{"compound": "the reaction Rh(CH2CHCH2)(CO)2(g) + 2 N2O(g) → Rh(s) + CO2(g) + C2H2(g) + 2 CO(g) + 3/2 H2(g) + 2 N2(g)", "method": "rev-vdW-DF2", "remark": "this method missed its lab check, putting depositions too far uphill", "electronic reaction energy ΔE_r [eV]": -1.09, "reaction free energy at 200 °C with each gas at 1 bar [eV]": -4.53, "reaction free energy at 300 °C with each gas at 1 bar [eV]": -5.14, "reaction free energy at 400 °C with each gas at 1 bar [eV]": -5.75}
{"compound": "net ALD reaction Mo(CH₂CHCHCH₂)₃ (g) + 3/2 NH₃ (g) → Mo (s) + 21/4 C₂H₄ (g) + 3/2 HCN (g)", "method": "RPBE//rev-vdW-DF2", "remark": "this method missed its lab check, putting depositions too far uphill", "electronic reaction energy ΔE_r [eV]": 1.65, "reaction free energy at 200 °C with each gas at 1 bar [eV]": -2.32, "reaction free energy at 300 °C with each gas at 1 bar [eV]": -3.06, "reaction free energy at 400 °C with each gas at 1 bar [eV]": -3.80}
{"compound": "reaction Ru(CH2CHCHCH2)(PhEt)(g) + 5 H2(g) → Ru(s) + PhEt(g) + 4 CH4(g)", "system": "PhEt: ethylbenzene", "method": "optB88-vdW//rev-vdW-DF2", "remark": "this method missed its lab check, putting depositions too far uphill", "electronic reaction energy ΔE_r [eV]": -5.61, "reaction free energy at 200 °C with each gas at 1 bar [eV]": -4.68, "reaction free energy at 300 °C with each gas at 1 bar [eV]": -4.64, "reaction free energy at 400 °C with each gas at 1 bar [eV]": -4.58}
{"compound": "reaction Ni(CO)4(g) + SiH3CH3(g) → NiSi(s) + 4 CO(g) + H2(g) + CH4(g)", "method": "RPBE//rev-vdW-DF2", "remark": "this method missed its lab check, putting depositions too far uphill", "electronic reaction energy ΔE_r [eV]": 1.39, "reaction free energy at 200 °C with each gas at 1 bar [eV]": -1.18, "reaction free energy at 300 °C with each gas at 1 bar [eV]": -1.68, "reaction free energy at 400 °C with each gas at 1 bar [eV]": -2.17}
{"compound": "reaction Ir(MeCp)(chd)(g) + 6 N2H4(g) → Ir(s) + 12 HCN(g) + 27/2 H2(g)", "system": "chd: 1,3-cyclohexadiene", "method": "r²SCAN+rVV10//rev-vdW-DF2", "remark": "this method missed its lab check, putting depositions too far uphill", "electronic reaction energy ΔE_r [eV]": 15.53, "reaction free energy at 200 °C with each gas at 1 bar [eV]": -0.73, "reaction free energy at 300 °C with each gas at 1 bar [eV]": -3.35, "reaction free energy at 400 °C with each gas at 1 bar [eV]": -6.00}
{"compound": "reaction Ni(CH2CHCH2)Cp(g) + 2 SiH4(g) → NiSi2(s) + 8/5 CpH(g) + 21/5 H2(g)", "method": "rev-vdW-DF2", "remark": "this method missed its lab check, putting depositions too far uphill", "electronic reaction energy ΔE_r [eV]": -1.65, "reaction free energy at 200 °C with each gas at 1 bar [eV]": -3.26, "reaction free energy at 300 °C with each gas at 1 bar [eV]": -3.56, "reaction free energy at 400 °C with each gas at 1 bar [eV]": -3.87}
{"compound": "net ALD reaction MoI₄(g) + 6 SiH₂I₂(g) → MoSi₂(s) + 6 H₂(g) + 4 SiI₄(g)", "method": "optB88-vdW//rev-vdW-DF2", "remark": "this method missed its lab check, putting depositions too far uphill", "electronic reaction energy ΔE_r [eV]": -2.86, "reaction free energy at 200 °C with each gas at 1 bar [eV]": -3.74, "reaction free energy at 300 °C with each gas at 1 bar [eV]": -3.88, "reaction free energy at 400 °C with each gas at 1 bar [eV]": -4.04}
{"compound": "reaction 5/2 TiAl(s) + TiF4(g) → 7/6 Ti3Al(s) + 4/3 AlF3(s)", "method": "r²SCAN+rVV10//rev-vdW-DF2", "remark": "this method missed its lab check, putting depositions too far uphill", "electronic reaction energy ΔE_r [eV]": -2.84, "reaction free energy at 200 °C with each gas at 1 bar [eV]": -1.70, "reaction free energy at 300 °C with each gas at 1 bar [eV]": -1.48, "reaction free energy at 400 °C with each gas at 1 bar [eV]": -1.27}
{"compound": "reaction 15 Ni2Si(s) + Ni(Me-amd)2(g) → Ni31Si12(s) + Si3N4(s) + 7/2 C(s) + 9/2 CH4(g)", "system": "Me-amd: N,N'-dimethylacetamidinate", "method": "RPBE//rev-vdW-DF2", "remark": "this method missed its lab check, putting depositions too far uphill", "electronic reaction energy ΔE_r [eV]": -7.14, "reaction free energy at 200 °C with each gas at 1 bar [eV]": -8.97, "reaction free energy at 300 °C with each gas at 1 bar [eV]": -9.28, "reaction free energy at 400 °C with each gas at 1 bar [eV]": -9.58}
{"compound": "reaction 13/15 Al3Ta(s) + TaI5(g) → 14/15 Ta2Al(s) + 5/3 AlI3(s)", "method": "optB88-vdW//rev-vdW-DF2", "remark": "this method missed its lab check, putting depositions too far uphill", "electronic reaction energy ΔE_r [eV]": -2.90, "reaction free energy at 200 °C with each gas at 1 bar [eV]": -2.08, "reaction free energy at 300 °C with each gas at 1 bar [eV]": -1.93, "reaction free energy at 400 °C with each gas at 1 bar [eV]": -1.78}
{"compound": "the reaction Ti(N(CH3)2)2Cl2(g) + 2 SiH3CH3(g) → TiSi2(s) + 2 CH3NCH2(g) + 2 H2(g) + 2 CH4(g) + 2 HCl(g)", "method": "r²SCAN+rVV10//rev-vdW-DF2", "remark": "this method missed its lab check, putting depositions too far uphill", "electronic reaction energy ΔE_r [eV]": 4.12, "reaction free energy at 200 °C with each gas at 1 bar [eV]": 0.95, "reaction free energy at 300 °C with each gas at 1 bar [eV]": 0.36, "reaction free energy at 400 °C with each gas at 1 bar [eV]": -0.24}
{"compound": "reaction 3 RhH(PF3)4(g) + 4 SiH4(g) → Rh3Si4(s) + 12 PF3(g) + 19/2 H2(g)", "method": "RPBE//rev-vdW-DF2", "remark": "this method missed its lab check, putting depositions too far uphill", "electronic reaction energy ΔE_r [eV]": -0.19, "reaction free energy at 200 °C with each gas at 1 bar [eV]": -10.68, "reaction free energy at 300 °C with each gas at 1 bar [eV]": -12.64, "reaction free energy at 400 °C with each gas at 1 bar [eV]": -14.59}